Calculated properties

Task: estimate the HSE06 ΔSCF on r2SCAN+rVV10 geometries result for a Ru atom (bonded to 10 C, and to Hf of the surface) of intact adsorbed RuCp2 on amorphous HfO2 with 6.7 F per nm² (coverage 0.84 per nm²) (remark: its lab check passed, but had no case like this; one small patch, and a learned potential made the glass; the surface is metastable, as it has a lower form; its calibration, in a metal, may not carry over; less sure for a transition metal in a compound).
Answer: core-level Ru 3d5/2 binding energy (from the vacuum level of the adsorbate-free surface, calibrated to one measured line) 286.30 eV

Q: What does rev-vdW-DF2//r2SCAN+rVV10 give for EtSH adsorbed on bare Si(111), with adatoms and rest atoms (2×2) (adsorbed without dissociation, 0.65/nm²) (remark: the same calculation in r2SCAN+rVV10 missed its lab check; at best metastable, as a reacted form is lower in r2SCAN+rVV10)?
A: The adsorption energy (negative if bound) is -0.68 eV.

Q: What does r2SCAN+rVV10 give for an N atom (in CH6AlN2; bonded to 2 H and N, and to Si of the surface) of the adsorbed product of the step O-AlMe2* + N2H4 → O-AlMe(NHNH2)* + CH4 (earlier: AlMe3 monomer binds at O-H and loses Me as CH4) on α-cristobalite SiO₂(101) with 4.9 Q³ silanols/nm² (θ = 0.61 nm⁻²) (remark: the product may have lower forms)?
A: The bond length N-H is 1.02 Å, the bond length N-N is 1.45 Å, the bond length N-Si (to the surface) is 2.07 Å and the height above the adsorbate-free surface's top heavy atom is 0.5 Å.

Task: estimate the r2SCAN meta-GGA result for an O atom (bonded to 3 In and 1 Zn; 3.82 Å from the defect) at an O vacancy with one H 2.8 Å away (charge -1; as H on metal; the missing O was bonded to 3 In; the metals nearest to the vacant site are In at 1.4 Å, Zn at 2.0 Å, Zn at 2.4 Å, In at 2.5 Å and Zn at 3.2 Å) in amorphous InZnO_x (In/Zn = 2/1) (remark: such values missed their lab check; a learned potential made the glass; the structure isn't a minimum in HSE06; it may ionize in a larger cell; metals trap two of the electrons, and in HSE06 such forms are almost never as stable as charge +1).
Answer: quadrupole coupling C_Q of ¹⁷O 1.40 MHz and field-gradient asymmetry η 0.89

Task: estimate the r2SCAN ΔSCF on r2SCAN+rVV10 geometries result for a C atom (bonded to 2 H, C and Zn; C-C 1.52 Å, C-Zn 1.95 Å) of intact adsorbed ZnEt2 on Ru(0001), with a quarter layer of O in hcp hollows (2×2) (coverage 0.57 per nm²) (remark: not checked against measurements; at best metastable, as a reacted form is lower).
Answer: core-level C 1s binding-energy shift (relative to C bonded to 2 H, C and Zn in gaseous ZnEt2, after adding the adsorbate-free surface's work function) -1.06 eV, initial-state part of the C 1s shift (relative to C bonded to 2 H, C and Zn in gaseous ZnEt2, after adding the adsorbate-free surface's work function) 0.87 eV and final-state (screening) part of the C 1s shift (relative to C bonded to 2 H, C and Zn in gaseous ZnEt2, after adding the adsorbate-free surface's work function) -1.93 eV

Task: estimate the r2SCAN meta-GGA result for a Ga atom (bonded to 4 O; 3.42 Å from the defect) at an O vacancy (charge 0; the missing O was bonded to 3 Ga; nearest metals Ga at 1.5 Å, Ga at 1.6 Å, Ga at 2.3 Å, Ga at 3.4 Å and Ga at 3.4 Å) in amorphous GaZnO_x (Ga/Zn = 5/1) (remark: such values missed their lab check; a learned potential made the glass).
Answer: quadrupole coupling C_Q of ⁷¹Ga 16.6 MHz and field-gradient asymmetry η 0.59

Task: estimate the rev-vdW-DF2//r2SCAN+rVV10 result for the removal of one surface atom as MoBr5(g) on clean Mo(211) surface after uptake of 8.3 Br atoms/nm² (periodic surface cell, 0.97 nm² in area) (remark: not checked against measurements; an upper bound; r2SCAN+rVV10's magnetism here may be an artefact).
Answer: removal energy (at the easiest site found, with any ligands taken from the surface) 10.17 eV

Task: estimate the r2SCAN+rVV10//rev-vdW-DF2 result for COH* → OH* + C* on aluminum/copper-terminated θ-CuAl₂(101) (remark: not checked against measurements; the surface itself rearranges).
Answer: reaction energy (each species adsorbed separately) -1.74 eV

Task: estimate the r2SCAN meta-GGA result for an O atom (neighbours Zn at 1.88 Å (which has 3 O), Zn at 1.96 Å (4 O), Zn at 2.00 Å (4 O), Zn at 2.08 Å (4 O)) in amorphous GaZnO_x (Ga/Zn = 1/5) (pristine structure from quench run 4) (remark: not checked against measurements; a learned potential made the glass).
Answer: initial-state O 1s binding-energy shift (relative to its element's mean in the defect-free film) 0.29 eV

Task: estimate the rev-vdW-DF2 result for an ordered monolayer of the amine C8H19N (R-NH2 → RNH2*, R = octyl) on bare MgO(100) surface (3.25 molecules per square nanometre, with 2 in the computational cell) (remark: this kind of calculation missed its lab check; such changes were mostly too negative).
Answer: change in work function on coating (the step in the vacuum level, with no band bending) -1.32 eV

Q: What does r2SCAN meta-GGA give for O vacancy with added H near the amorphous ZrO₂/amorphous Al₂O₃ interface (at a depth of 0.1 Å in amorphous Al₂O₃ from interface 1) (remark: one site in one model; the glass itself may hold the carrier; includes a wider rearrangement of the stack; the same calculation in HSE06 missed its lab check)?
A: The transition level above valence band of amorphous ZrO2 (0/-1) is 3.88 eV.

Q: What does rev-vdW-DF2 give for the reaction Al(CH3CH(CH2)CH3)(dmap)* → Al(dmap)* + CH3CH(CH2)CH3* on Al-terminated Ni2Al3(10-11) (dmap: 1-dimethylamino-2-propoxide) (remark: this method puts whole depositions too far uphill)?
A: The reaction energy (each species adsorbed separately) is -0.03 eV.

Task: estimate the BEEF-vdW on rev-vdW-DF2 geometries result for an ordered monolayer of the phosphonic acid C8H19O3P (R-PO(OH)2 → RPO3* + H2, R = octyl) on bare Ir(111) substrate (3.93 molecules per square nanometre, with 1 in the computational cell) (remark: this kind of calculation missed its lab check; such changes were mostly too negative).
Answer: change in work function on coating -1.49 eV

Q: What does r2SCAN with half a core hole give for an O atom (neighbours Ga at 1.83 Å (which has 4 O), Ga at 1.84 Å (4 O), In at 2.33 Å (4 O); 3.62 Å from the defect) at an O vacancy (charge 0; the missing O was bonded to 1 In, 1 Ga and 1 Zn; nearest metals Zn at 1.5 Å, In at 1.6 Å, Ga at 2.6 Å, Ga at 3.3 Å and In at 3.7 Å) in a-InGaZnO₄ (cooling rate 3 K/ps) (1 eV broadening, energies calibrated against the measured ZnO peak) (remark: not checked against measurements; a learned potential made the glass)?
A: The peak cross-section of the O K-edge absorption (1st of 3 peaks) is 1.13 Mb, the peak cross-section of the O K-edge absorption (2nd of 3 peaks) is 0.93 Mb and the peak cross-section of the O K-edge absorption (3rd of 3 peaks) is 0.66 Mb.

Task: estimate the r2SCAN+rVV10 result for AlN(10-10):OH,H (one OH per top Al, one H per top N) + 8.6 HCl nm⁻² (periodic surface cell, 0.93 nm² in area) (remark: a rebuilt layer, which a real surface needn't reach; the starting surface has a lower form).
Answer: mean Bader charge before the modification (lifted surface Al bonded to 4 Cl of the added atoms) 2.52 e, mean Bader charge after the modification (lifted surface Al bonded to 4 Cl of the added atoms) 2.51 e, mean length of the intact back bonds to N before the modification (lifted surface Al bonded to 4 Cl of the added atoms) 1.896 Å and mean length of the intact back bonds to N after the modification (lifted surface Al bonded to 4 Cl of the added atoms) 2.000 Å

Task: estimate the HSE06 hybrid DFT result for Mg on Al's site next to a vacancy of O in θ-Al2O3 (C2/m) (charge 0, spin 1/2, on the O site with 3 Al at a mean 1.83 Å and the Al site with 6 O at a mean 1.93 Å, about C1 symmetry, nucleus: O with 3 Al at 1.74 to 1.89 Å, 1.74 Å from the atom with the most spin, the higher in isotropic coupling's size of 2 such) (remark: this charge is never the stable one).
Answer: principal ¹⁷O hyperfine value (smallest in size) -25.8 MHz, principal ¹⁷O hyperfine value (middle in size) -26.3 MHz, principal ¹⁷O hyperfine value (largest in size) -45.6 MHz and core-polarization part of the isotropic ¹⁷O hyperfine coupling 4.62 MHz